First-principles data

1. B2FeIrSr in I-4m2: SevenNet-l3i5 (machine-learned potential) wavenumber of the lowest-lying optical phonon at the Brillouin zone centre (negative if imaginary) 76.83 cm-1
2. Ag4AlZn2 in Cmmm: PET-OMat-S (machine-learned potential) wavenumber of the lowest-lying optical phonon at the Brillouin zone centre (negative if imaginary) 54.83 cm-1
3. NbCu2 in Immm, on the lattice of NbPd2: PBEsol wavenumber of the lowest-lying optical phonon at the Brillouin zone centre (negative if imaginary) 116.1 cm-1, electron-phonon coupling constant λ 0.766, mean free path l_e of conduction electrons at room temperature 3.249 nm
4. CdCs2La2Se6Zn in Amm2, same cell size and shape as Cs2La2ZnCdTe6: PBEsol wavenumber of the lowest-lying optical phonon at the Brillouin zone centre (negative if imaginary) 24.25 cm-1, average high-frequency dielectric constant 4.915, long-wavelength index of refraction (isotropic average) 2.217
5. BaYAgS2Se in Cmcm: CAM-B3LYP wavenumber of the lowest-lying optical phonon at the Brillouin zone centre (negative if imaginary) 30.49 cm-1
6. cobalt phosphosulfide (CoPS) in Pmn2_1, ε_[100] = -1%, uniaxial: r2SCAN wavenumber of the lowest-lying optical phonon at the Brillouin zone centre (negative if imaginary) 205.6 cm-1
7. BeCdS4Zn2 in R3m, ε_biax = +3% in the (0001) plane, all other strains zero: PBEsol wavenumber of the lowest-lying optical phonon at the Brillouin zone centre (negative if imaginary) 46.48 cm-1, average high-frequency dielectric constant 5.992, long-wavelength index of refraction (isotropic average) 2.448, optical anisotropy Δn (n_e − n_o) 0.015
8. MoTe4V in P-6m2: rVV10 wavenumber of the lowest-lying optical phonon at the Brillouin zone centre (negative if imaginary) 21.85 cm-1
9. AgSe2Y in P2/m, same cell size and shape as YAgS2: r2SCAN wavenumber of the lowest-lying optical phonon at the Brillouin zone centre (negative if imaginary) 45.50 cm-1, average high-frequency dielectric constant 7.722, long-wavelength index of refraction (isotropic average) 2.779
10. In2Pt3Sr in P6/mmm: PET-MAD-S 1.6 (machine-learned potential) wavenumber of the lowest-lying optical phonon at the Brillouin zone centre (negative if imaginary) -34.39 cm-1
11. cobalt pyroarsenate (Co2As2O7) in C2/m, external pressure of 15 GPa: HSE06 (remark: doubtful: the run may have ended in a false, metastable or unconverged electronic or spin state) wavenumber of the lowest-lying optical phonon at the Brillouin zone centre (negative if imaginary) -513.1 cm-1
12. BaCu4Sr in P6/mmm: PBEsol wavenumber of the lowest-lying optical phonon at the Brillouin zone centre (negative if imaginary) 71.63 cm-1, ρ_ab (phonon-limited, 300 K) 12.04 μΩ·cm, phonon-limited resistivity along the c axis at room temperature 26.59 μΩ·cm, electron-phonon coupling constant λ 0.246, mean free path l_e of conduction electrons at room temperature 12.70 nm
13. tetragonal SiS2 in I-42d, +1% uniaxial strain along [100], other dimensions held: PET-OMat-S (machine-learned potential) wavenumber of the lowest-lying optical phonon at the Brillouin zone centre (negative if imaginary) 105.8 cm-1
14. AgKMgTe2 in I-4m2: PBEsol wavenumber of the lowest-lying optical phonon at the Brillouin zone centre (negative if imaginary) 50.33 cm-1, average high-frequency dielectric constant 6.518, direction-averaged lattice contribution to the thermal conductivity at room temperature 0.611 W/(m K), κ_ph(300 K) perpendicular to the c axis 0.712 W/(m K), c-axis lattice thermal conductivity at room temperature 0.408 W/(m K), average lattice thermal conductivity of the isotopically pure crystal at room temperature 0.622 W/(m K)
15. GaNiPdTi in F-43m: PBEsol wavenumber of the lowest-lying optical phonon at the Brillouin zone centre (negative if imaginary) 88.50 cm-1
16. CaClI in C2/m, ε_[001] = -3%, uniaxial: PBEsol+D3 wavenumber of the lowest-lying optical phonon at the Brillouin zone centre (negative if imaginary) 42.64 cm-1
17. GaAlAsSb in Pmm2, at 3 GPa: r2SCAN (remark: doubtful: the pseudopotential, basis or grid may have caused an error) wavenumber of the lowest-lying optical phonon at the Brillouin zone centre (negative if imaginary) 73.31 cm-1
18. RbLi2YCl6 in R-3, +1.8% shear strain between [0001] and [1-100]: PBEsol wavenumber of the lowest-lying optical phonon at the Brillouin zone centre (negative if imaginary) 44.93 cm-1
19. AuMg4Pd2Rh in R-3m: r2SCAN wavenumber of the lowest-lying optical phonon at the Brillouin zone centre (negative if imaginary) 79.00 cm-1
20. RhSiY in P4/nmm: SevenNet-0 (machine-learned potential) wavenumber of the lowest-lying optical phonon at the Brillouin zone centre (negative if imaginary) 109.0 cm-1
21. Al2As3Ga in Imm2, external pressure of 3 GPa: r2SCAN wavenumber of the lowest-lying optical phonon at the Brillouin zone centre (negative if imaginary) 84.59 cm-1, direction-averaged lattice contribution to the thermal conductivity at room temperature 51.74 W/(m K), average lattice thermal conductivity of the isotopically pure crystal at room temperature 52.43 W/(m K)
22. C5CrSi2W2 in P3m1: SevenNet-l3i5 (machine-learned potential) wavenumber of the lowest-lying optical phonon at the Brillouin zone centre (negative if imaginary) 11.22 cm-1
23. CrMn3Mo2 in R-3m, +1% isotropic strain within the (0001) plane: MACE-MPA-0 (machine-learned potential) wavenumber of the lowest-lying optical phonon at the Brillouin zone centre (negative if imaginary) 45.91 cm-1
24. Cd4S6SeZn3 in R3m, -1% isotropic strain within the (0001) plane: PBEsol wavenumber of the lowest-lying optical phonon at the Brillouin zone centre (negative if imaginary) 24.20 cm-1
25. Ti3Zn2In in Cmmm: r2SCAN wavenumber of the lowest-lying optical phonon at the Brillouin zone centre (negative if imaginary) 127.8 cm-1
26. MnAgZnIn in P4mm, -0.75% uniaxial strain along [110]: r2SCAN wavenumber of the lowest-lying optical phonon at the Brillouin zone centre (negative if imaginary) 74.66 cm-1
27. HfTiO6 in Pm: r2SCAN+D3(BJ) wavenumber of the lowest-lying optical phonon at the Brillouin zone centre (negative if imaginary) 140.8 cm-1
28. NbRuCu in P63/mmc: MACE-MPA-0 (machine-learned potential) wavenumber of the lowest-lying optical phonon at the Brillouin zone centre (negative if imaginary) 85.04 cm-1
29. O4PbZr in I-4m2: PBEsol wavenumber of the lowest-lying optical phonon at the Brillouin zone centre (negative if imaginary) 110.5 cm-1, average high-frequency dielectric constant 5.422, long-wavelength index of refraction (isotropic average) 2.329
30. AgY2Zr2 in I4/mmm: r2SCAN wavenumber of the lowest-lying optical phonon at the Brillouin zone centre (negative if imaginary) 76.68 cm-1
31. Be2Zn3S2Se3 in R3m: r2SCAN wavenumber of the lowest-lying optical phonon at the Brillouin zone centre (negative if imaginary) 45.48 cm-1
32. GaHfPt in P-6m2: HSE06 wavenumber of the lowest-lying optical phonon at the Brillouin zone centre (negative if imaginary) 89.54 cm-1